DFT results

AsGaInN (P3m1, no. 156), (11-20) surface, t_film = 7.5 Å
functional: r²SCAN+rVV10
remark: doubtful: it includes the strain energy of another functional's geometry
surface energy γ: 0.72 J/m^2

ThTl3 (Pm-3m, no. 221), (1 1 1) surface, t_film = 11.0 Å
functional: SevenNet-l3i5 (machine-learned potential)
surface energy γ: 0.41 J/m^2

AlAs2Ga2Sb (Imm2, no. 44), (1 0 0) surface, t_film = 8.3 Å
functional: LAK
remark: doubtful: it includes the strain energy of another functional's geometry
surface energy γ: 0.66 J/m^2

B2NP (P3m1, no. 156), (11-20) surface, t_film = 7.2 Å
functional: MACE-MPA-0 (machine-learned potential)
surface energy γ: 0.38 J/m^2